the gas-phase oxidative addition Ir(acac)(cod) + SiH2Cl2 → Ir(SiH2Cl)(acac)(cod)Cl, acac: acetylacetonate, cod: 1,5-cyclooctadiene; r2SCAN-D4//ωB97X-D3(BJ) (remark: the same calculation in ωB97M-V missed its lab check on transition metals' reaction enthalpies); reaction enthalpy at 298 K -24.0 kJ/mol
alpha-aluminium oxide, substitutional Pt on the Al site (Pt(Al)), charge -1, spin 1, about C3 symmetry, nucleus: Pt with 6 O at 2.09 to 2.22 Å, part of the defect and with the most spin; r2SCAN on HSE06 geometries; net spin on the atom (in its Voronoi cell) 1.330 electrons
a-SiCN:H with 21 at.% H (modeled as Si46N32C26H28), reaction Si-C + H2 → Si-H + H-C of one molecule with one Si-C bond, at one 1.96 Å bond picked as typical, with the attacked Si bonded to 3 N and 1 C, and the leaving C to 4 Si at angles of 111°, 122° and 127° to the bond, with the molecule beside it, before it reacts; r2SCAN+rVV10 (remark: the glass is a bond-switching model); Bader charge of the attacked Si 2.93 e; Bader charge of the leaving C -2.66 e; Bader charge of the molecule's attacking H -0.01 e; Bader charge of the transferred H -0.01 e
acidic In–Sb hydrolysis (cluster: In(OH)2(H2O)-SbH2, model for: InSb, etchant: aq. H3O⁺), hydrolysis reaction, 3 additional explicit waters, etchant concentration 1 mol/L; r2SCAN-D4/SMD//B3LYP-D4 (remark: this method missed its lab check; the metal has fewer neighbors than in many solids, so may react far more easily than its film; the metal may hold too few waters; ωB97M-V's barriers on metals are below measured ones); log10 of the Eyring rate per bond in s⁻¹ (25 °C, 1 mol/L of etchant) -8.8